{"formula": "rhombohedral KLi3Nb4O12", "sg": "No. 146", "xc": "HSE06", "calculated bandgap [eV]": 4.36}
{"formula": "trigonal Hg3GeS2F6", "sg": "No. 164", "xc": "r2SCAN+D4", "calculated bandgap [eV]": 3.46}
{"formula": "hexagonal MgNiN", "sg": "No. 187", "xc": "r2SCAN", "calculated bandgap [eV]": 0.06}
{"formula": "YPt2", "sg": "Fd-3m", "experiment": "band gap 0 eV (C15, a metal, no gap)", "xc": "r2SCAN", "calculated bandgap [eV]": 0.00}
{"formula": "cubic RuC", "sg": "No. 216", "xc": "r2SCAN", "calculated bandgap [eV]": 0.81}
{"formula": "orthorhombic Cu3AsS4", "experiment": "band gap 1.28 eV (enargite)", "xc": "HSE06", "calculated bandgap [eV]": 0.96}
{"formula": "monoclinic Rb2Ca2Si3O9", "sg": "No. 7", "xc": "HSE06", "calculated bandgap [eV]": 5.79}
{"formula": "K2NiF4-type K2MgF4", "xc": "DD-r2SCANH", "calculated bandgap [eV]": 12.75}